Calculated properties

1. Ba2Ga5Al3 (#72): r²SCAN Drude plasma energy ħΩ_p 3.80 eV, Fermi velocity v_F (rms) 7.03 ×10⁵ m/s, resistivity–mean free path product (ρλ) 25.9 ×10⁻¹⁶ Ω m², min. plasma freq. 2.38 eV, largest principal value of ω_p 4.48 eV, ρλ product along the best axis 19.2 ×10⁻¹⁶ Ω m²